DFT results

| Formula | Theory | Remark | Result |
|---|---|---|---|
| melt-quenched amorphous Si₀.₅₂Al₀.₂₉Y₀.₁₉O₀.₈₈N₀.₅₈₇ | r2SCAN with HSE06's shift | a learned potential made the glass | theoretical Tauc gap 4.91 eV; refractive index at 633 nm 1.842 |
| melt-quenched amorphous Ge₁₀Te₃₀Se₆₀ | r2SCAN with HSE06's shift | a learned potential made the glass | refractive index at 1550 nm 3.267 |
| amorphous Si64Zn36 oxide | r²SCAN | a learned potential made the glass | static dielectric constant 6.56 |
| melt-quenched amorphous 66.7SiO₂·25.3Y₂O₃·8Al₂O₃ | r2SCAN with HSE06's shift | a learned potential made the glass | theoretical Tauc gap 6.36 eV; refractive index at 633 nm 1.711 |
| melt-quenched amorphous Ga₁₅Ge₃₅S₅₀ | r2SCAN+D3 | a learned potential made the glass | formation energy -0.331 eV/atom |
| melt-quenched amorphous 71HfO₂·29Al₂O₃ | r²SCAN | a learned potential made the glass | static dielectric constant 15.2 |
| melt-quenched amorphous 66.7SiO₂·20K₂O·8P₂O₅·5.3Na₂O | r2SCAN with HSE06's shift | a learned potential made the glass | theoretical Tauc gap 6.18 eV; refractive index at 633 nm 1.477 |
| melt-quenched amorphous 75ZrO₂·25La₂O₃ | r2SCAN+rVV10 | a learned potential made the glass | density 5.763 g/cm³; Young's modulus 106 GPa; mean coordination of the cations 6.49; mean bond length 2.283 Å; formation energy -3.71 eV/atom |
| melt-quenched amorphous 62.1SiO₂·24.8Y₂O₃·13.1Ta₂O₅ | a learned potential | - | density 4.458 g/cm³; number density 71.35 atoms/nm³; mean coordination of the cations 5.256 |
| melt-quenched amorphous Ge₂₇Te₇₃ | r2SCAN+rVV10 | a learned potential made the glass | density 5.368 g/cm³; Young's modulus 19.2 GPa; mean coordination 2.63; mean bond length 2.692 Å; formation energy 0.0715 eV/atom |
| melt-quenched amorphous (Ga₂O₃)₀.₄₅₈(SnO₂)₀.₄₇₃(In₂O₃)₀.₀₆₉ | r2SCAN+rVV10 | a learned potential made the glass | density 5.906 g/cm³; Young's modulus 126 GPa; mean coordination of the cations 5.11; mean bond length 1.981 Å; formation energy -1.89 eV/atom |
| melt-quenched amorphous 89HfO₂·4.7Lu₂O₃·6.3SrO | r²SCAN | a learned potential made the glass | static dielectric constant 18.3 |